Simulation summary

orthorhombic Sr2RbCsCl6 (space group Cmmm, #65) | LDA (remark: doubtful: it includes the strain energy of another functional's geometry) | energy of mixing ΔE_mix (reference states: CsSrCl3 and RbSrCl3, both in space group P4/mbm): 1.349 meV per atom